PBEsol gives N substituting for O (site 1 of 4) in TaNbV2O10 [P4] (5% N) a calculated maximum bandgap in the neighbourhood of the Fermi energy of 0.981 eV and a calculated energy of the lowest unoccupied state relative to the highest occupied state of 0.000 eV. PBEsol gives Al₄PSbAs₂ [I-4] (remark: doubtful) a one-third of the trace of the high-frequency dielectric tensor of 10.04 and an orientationally averaged refractive index in the long-wavelength limit of 3.169. PBE gives RuIrPtNiAl4 [Pmmm] a mean atomic volume of 13.5 A^3/atom. SevenNet-l3i5 (machine-learned potential) gives ZrNbC₂ [R-3m] a formation energy of -0.73 eV atom⁻¹.